DFT results

Calculations on an O atom (bonded to 1 In, 1 Ga and 2 Zn; 3.58 Å from the defect) at an O vacancy holding one H (charge -1; as H on metal; the missing O was bonded to 2 In and 2 Zn; nearest metals Zn at 1.5 Å, In at 1.7 Å, Zn at 2.1 Å, In at 2.5 Å and In at 3.5 Å) in amorphous In-Ga-Zn oxide (In:Ga:Zn = 2:1:3) with HSE06 on r2SCAN geometries (remark: such values missed their lab check; a learned potential made the glass; it may ionize in a larger cell; metals trap two of the electrons, and in HSE06 such forms are almost never as stable as charge +1) yield a ¹⁷O NMR quadrupolar coupling parameter C_Q of 2.94 MHz. With r2SCAN with semicore states, we obtain for an O atom (bonded to 3 Ga at 1.82 to 2.00 Å) in non-crystalline Ga2O3 (defect-free, melt-quenched sample 6) (remark: such values missed their lab check; a learned potential made the glass) a ¹⁷O NMR quadrupolar coupling parameter C_Q of 5.71 MHz. With LAK on r2SCAN geometries, we obtain for an O atom (bonded to 3 In and 1 Ga at 2.10 to 2.29 Å) in amorphous In-Ga-O with In:Ga = 2:1 (defect-free, melt-quenched sample 5) (remark: such values missed their lab check; a learned potential made the glass; the sign means little, as η is near 1) a ¹⁷O NMR quadrupolar coupling parameter C_Q of 1.74 MHz. Calculations on an O atom (bonded to 2 Ga and 2 Zn; 3.09 Å from the defect) at interstitial H (charge +1; as a hydroxyl; nearest metals Ga at 2.4 Å, Zn at 2.5 Å, Ga at 2.5 Å, Ga at 2.6 Å and Zn at 3.3 Å) in amorphous Ga-Zn-O with Ga:Zn = 2:1 with LAK on r2SCAN geometries (remark: such values missed their lab check; a learned potential made the glass; the sign means little, as η is near 1) yield a ¹⁷O NMR quadrupolar coupling parameter C_Q of 3.07 MHz. With LAK on r2SCAN geometries, we obtain for an O atom (bonded to 3 Ga at 1.86 to 1.96 Å) in amorphous Ga-Zn-O with Ga:Zn = 5:1 (defect-free, melt-quenched sample 7) (remark: such values missed their lab check; a learned potential made the glass) a ¹⁷O NMR quadrupolar coupling parameter C_Q of 6.55 MHz. With HSE06 on r2SCAN geometries, we obtain for an O atom (neighbours Ga at 1.89 Å (which has 4 O), Ga at 1.93 Å (3 O), Zn at 2.02 Å (5 O), In at 2.35 Å (5 O); 2.51 Å from the defect) at an O vacancy holding one H (charge +1; as H on metal; the missing O was bonded to 2 In, 1 Ga and 1 Zn; nearest metals Ga at 1.9 Å, Zn at 2.1 Å, In at 2.3 Å, In at 2.7 Å and In at 3.2 Å) in a-InGaZnO (In:Ga:Zn = 3:2:1) (remark: such values missed their lab check; a learned potential made the glass; the sign means little, as η is near 1) a ¹⁷O NMR quadrupolar coupling parameter C_Q of -3.35 MHz and a quadrupole asymmetry parameter η of 0.97. Calculations on an O atom (bonded to 2 Ga and 1 Zn; 2.96 Å from the defect) at an O vacancy (charge 0; the missing O was bonded to 2 Ga and 1 Zn; nearest metals Zn at 1.4 Å, Ga at 1.7 Å, Ga at 3.0 Å, Ga at 3.1 Å and Ga at 3.4 Å) in amorphous Ga-Zn-O with Ga:Zn = 1:1 with DFT-r2SCAN (remark: such values missed their lab check; a learned potential made the glass) yield a ¹⁷O NMR quadrupolar coupling parameter C_Q of 5.82 MHz and a quadrupole asymmetry parameter η of 0.62. With HSE06 on r2SCAN geometries, we obtain for an O atom (bonded to 4 Zn; 2.63 Å from the defect) at interstitial H (charge -1; as H on metal; nearest metals Zn at 1.7 Å, Zn at 1.9 Å, In at 2.3 Å, Zn at 2.5 Å and Zn at 3.1 Å) in a-InGaZnO (In:Ga:Zn = 5:1:6) (remark: such values missed their lab check; a learned potential made the glass; usually not the lowest form at this charge; includes a lasting rearrangement of the glass) a ¹⁷O NMR quadrupolar coupling parameter C_Q of 1.91 MHz. Calculations on an O atom (bonded to 3 In at 2.06 to 2.12 Å) (the lower in coupling of 2 such) in non-crystalline In2O3 (defect-free, melt-quenched sample 6) with r2SCAN with semicore states (remark: such values missed their lab check; a learned potential made the glass) yield a ¹⁷O NMR quadrupolar coupling parameter C_Q of 4.96 MHz. With DFT-r2SCAN, we obtain for an O atom (bonded to 1 In and 3 Zn; 4.00 Å from the defect) at interstitial H (charge -1; as a hydroxyl; nearest metals In at 2.4 Å, Zn at 2.5 Å, Zn at 2.5 Å, In at 2.6 Å and Zn at 3.4 Å) in amorphous In-Zn-O with In:Zn = 1:2 (remark: such values missed their lab check; a learned potential made the glass; it may ionize in a larger cell; metals trap two of the electrons, and in HSE06 such forms are almost never as stable as charge +1) a ¹⁷O NMR quadrupolar coupling parameter C_Q of 2.61 MHz and a quadrupole asymmetry parameter η of 0.88. With LAK on r2SCAN geometries, we obtain for an O atom (bonded to 1 In and 2 Ga; to 1 In and 3 Ga without the defect; 2.75 Å from the defect) at an O vacancy holding one H (charge -1; as H on metal; the missing O was bonded to 1 In and 2 Ga; nearest metals Ga at 1.7 Å, In at 1.9 Å, Ga at 2.1 Å, Ga at 3.1 Å and Ga at 3.6 Å) in amorphous In-Ga-O with In:Ga = 1:5 (remark: such values missed their lab check; a learned potential made the glass; metals trap two of the electrons, and in HSE06 such forms are almost never as stable as charge +1) a ¹⁷O NMR quadrupolar coupling parameter C_Q of 4.16 MHz. Calculations on an O atom (bonded to 4 Zn; 3.07 Å from the defect) at interstitial H (charge -1; as a hydroxyl; nearest metals Zn at 2.2 Å, Zn at 2.4 Å, Zn at 2.4 Å, Zn at 2.4 Å and Zn at 2.8 Å) in amorphous Ga-Zn-O with Ga:Zn = 1:5 with HSE06 on r2SCAN geometries (remark: such values missed their lab check; a learned potential made the glass; it may ionize in a larger cell; metals trap two of the electrons, and in HSE06 such forms are almost never as stable as charge +1; includes a lasting rearrangement of the glass) yield a ¹⁷O NMR quadrupolar coupling parameter C_Q of -3.08 MHz. Calculations on an O atom (bonded to 1 Ga and 3 Zn; 3.88 Å from the defect) at an O vacancy holding one H (charge +1; as H on metal; the missing O was bonded to 4 Zn; nearest metals Zn at 1.8 Å, Zn at 2.1 Å, Zn at 2.7 Å, Zn at 2.8 Å and Ga at 3.5 Å) in a-InGaZnO (In:Ga:Zn = 1:3:6) with HSE06 on r2SCAN geometries (remark: such values missed their lab check; a learned potential made the glass) yield a ¹⁷O NMR quadrupolar coupling parameter C_Q of 3.05 MHz. With LAK on r2SCAN geometries, we obtain for an O atom (bonded to 1 In and 2 Ga at 1.81 to 2.13 Å) in amorphous In-Ga-O with In:Ga = 1:1 (defect-free, melt-quenched sample 8) (remark: such values missed their lab check; a learned potential made the glass) a ¹⁷O NMR quadrupolar coupling parameter C_Q of 5.65 MHz. With HSE06 on r2SCAN geometries, we obtain for an O atom (bonded to 2 In and 2 Ga; 3.77 Å from the defect) at interstitial H (charge -1; as H on metal; nearest metals Ga at 1.6 Å, Ga at 1.8 Å, Ga at 2.8 Å, In at 3.0 Å and Ga at 3.2 Å) in amorphous In-Ga-Zn oxide (In:Ga:Zn = 1:2:1) (remark: such values missed their lab check; a learned potential made the glass; usually not the lowest form at this charge) a ¹⁷O NMR quadrupolar coupling parameter C_Q of -2.11 MHz. With DFT-r2SCAN, we obtain for an O atom (bonded to 1 In, 1 Ga and 1 Zn; 3.34 Å from the defect) at an O vacancy holding one H (charge -1; as H on metal; the missing O was bonded to 1 In and 2 Ga; nearest metals Ga at 1.7 Å, In at 1.8 Å, Ga at 2.1 Å, Ga at 3.0 Å and Ga at 3.5 Å) in amorphous In-Ga-Zn oxide (In:Ga:Zn = 2:3:1) (remark: such values missed their lab check; a learned potential made the glass; the structure isn't a minimum in HSE06; metals trap two of the electrons, and in HSE06 such forms are almost never as stable as charge +1; includes a lasting rearrangement of the glass) a ¹⁷O NMR quadrupolar coupling parameter C_Q of 4.74 MHz and a quadrupole asymmetry parameter η of 0.72.